Simulation summary

Q: What does DFT-HSE06 give for the (100) face of CaIn2Ni2 (space group #139) (4.3 Å thick layer) (remark: doubtful: it includes the strain energy of another functional's geometry)?
A: The surface energy is 0.93 J/m².

Q: What does DFT-PBEsol give for the (110) face of zinc-blende BP (space group #216) (9.6 Å thick layer)?
A: The surface energy is 2.20 J/m².

Q: What does rev-vdW-DF2 give for the (001) face of Al2BaPt (space group #63) (7.3 Å thick layer) (remark: doubtful: it includes the strain energy of another functional's geometry)?
A: The surface energy is 1.09 J/m².

Q: What does DFT-PBEsol give for the (110) face of Al9Nb2Ta (space group #12) (10.5 Å thick layer)?
A: The surface energy is 2.27 J/m².

Q: What does DFT-PBEsol give for the (11-20) face of AlC2Cr4In (space group #187) (4.3 Å thick layer)?
A: The surface energy is 2.52 J/m².

Q: What does DFT-PBEsol give for the (11-20) face of Br6Hg2NaRb (space group #148) (7.1 Å thick layer) (remark: doubtful: the cells may differ in a second way, such as a distortion that only some of them made, so their differences needn't come from the stated change)?
A: The surface energy is 0.07 J/m².

Q: What does r2SCAN+SOC give for the (11-20) face of BPt (space group #164) (6.1 Å thick layer) (remark: doubtful: it includes the strain energy of another functional's geometry)?
A: The surface energy is 1.82 J/m².

Q: What does HISS give for the (001) face of AsAu2RbS4 (space group #23) (8.6 Å thick layer) (remark: doubtful: it includes the strain energy of another functional's geometry)?
A: The surface energy is 0.10 J/m².

Task: estimate the DFT-HSE06 result for the (11-20) face of BaGa2Pt (space group #166) (8.6 Å thick layer) (remark: doubtful: it includes the strain energy of another functional's geometry).
Answer: surface energy 0.82 J/m²

Q: What does DFT-r2SCAN give for the (110) face of In2NiPd (space group #225) (6.8 Å thick layer)?
A: The surface energy is 0.93 J/m².

Task: estimate the DFT-PBEsol result for the (110) face of antifluorite ORb2 (space group #225) (19.0 Å thick layer).
Answer: surface energy 0.27 J/m²

Task: estimate the DFT (LDA) result for the (100) surface of MgMnGe (space group P4/nmm) (9.6 Å film) (remark: doubtful: it includes the strain energy of another functional's geometry).
Answer: surface energy 1.58 J/m²

Q: What does SCAN+rVV10 give for the (100) face of AgAuCl6Fr2 (space group #139) (14.5 Å thick layer) (remark: doubtful: it includes the strain energy of another functional's geometry)?
A: The surface energy is 0.22 J/m².

Task: estimate the PET-OMat-S (machine-learned potential) result for the (100) face of In5Pt (space group #11) (12.5 Å thick layer).
Answer: surface energy 0.44 J/m²

Q: What does r2SCAN+SOC give for the (10-10) surface of Pt2PdTe6 (space group P-31m) (12.1 Å film) (remark: doubtful: it includes the strain energy of another functional's geometry)?
A: The surface energy is 0.77 J/m².

Q: What does DFT-PBEsol give for the (110) face of CHfNTi (space group #123) (4.4 Å thick layer)?
A: The surface energy is 1.86 J/m².